Calculated properties

bare Ru(0001) surface, reaction RuO4 → RuO3* + O* at a full inhibitor layer of aniline (bound by aniline → C6H6N* + ½ H2; 1.9 per nm²), less one molecule per cell,, in-plane cell area 1.57 nm² / r2SCAN+rVV10 (remark: not checked against measurements) / reaction energy (from the separated reactants to the adsorbed products): -5.56 eV
the reaction H2* → 2 H* on Mo(110) precovered with 8.0 H per nm², 1.12 nm² cell / RPBE//rev-vdW-DF2 (remark: not checked against measurements; it may split as it lands) / reaction energy (each species adsorbed separately): -0.92 eV